compound, space group, case, functional, remark, result
quartz (SiO2), "P3221, #154", "substitutional B impurity at the Si site neighboring a substitutional F impurity at the O site, net charge 0 e", DFT-r2SCAN, -, average net Bader charge of 2 silicon atoms at a distance of 3.3 Å from the defect centre 3.23 e; Bader effective charge of an individual O atom at a distance of 3.4 Å from the defect center -1.61 e; Bader effective charge of an individual O atom at a distance of 3.6 Å from the defect center -1.61 e; average net Bader charge of 2 oxygen atoms at a distance of 3.8 Å from the defect centre -1.62 e; Bader effective charge of an individual O atom at a distance of 3.9 Å from the defect center -1.62 e; Bader effective charge of an individual O atom at a distance of 4.2 Å from the defect center -1.62 e
"bare Si(100), with buckled dimers (p(2×2))", -, "surface Si atom (bonded to 3 Si, and to Si of the adsorbate; 0.4 Å below the adsorbate-free surface's top heavy atom) beside intact adsorbed SiH2(NMe2)2, coverage 0.85 per nm²", r²SCAN on r²SCAN+rVV10 geometries, "partly dissociated, with a bond stretched by over 18%", "Bader charge on Si in the ground state -0.01 e; Bader charge on Si in the core-hole state, including the charge of the hole -1.45 e"